Simulation summary

gas-phase dissociative ionization e⁻ + GaMe(NCO) → Ga(NCO) + CH3⁺ + 2 e⁻; CCSD(T)//ωB97X-D3(BJ) (remark: not checked against measurements); reaction threshold energy from thermochemistry at 0 K: 10.70 eV
electron-attachment-induced cleavage of vapor-phase AlCl3(C2H4) into neutral AlCl2(C2H4) and the atomic chlorine anion; B2GP-PLYP-D3(BJ)//ωB97X-D3(BJ) (remark: not checked against measurements); reaction threshold energy from thermochemistry at 0 K: 0.90 eV